DFT results

Compound  Symmetry  Case  Functional  Remark  Result
TiVMn  Imma  -  r²SCAN with spin–orbit coupling  -  m_orb(Mn) for M ∥ a 0.004 μB; μ_orb of Ti (spins ∥ b) -0.008 μB; μ_orb of Mn (spins ∥ b) 0.007 μB
Sr2MnHfSe5  Cmc21  -  r²SCAN  -  velocity of the slowest spin waves 0.26 km/s
ordered CaSe0.2S0.8  C2/m  Mn_Ca center, Wyckoff 4i, x = 0.4, y = 0, z = 0.6, growth conditions giving the defect its lowest formation energy  r²SCAN with HSE06 band edges  -  charge-state +2 formation energy (EF at the VB maximum) -0.23 eV; charge-state +1 formation energy (EF at the VB maximum) -0.13 eV; charge-state 0 formation energy (EF at the VB maximum) 0.46 eV
BaWO4-II  -  Ta_W center, Wyckoff 4e, fractional coordinates (0.01, 0.16, 0.42), defect formation energy minimized over allowed chemical potentials  r²SCAN with HSE06 band edges  further charges may be stable  formation energy for EF in the middle of the band gap 0.47 eV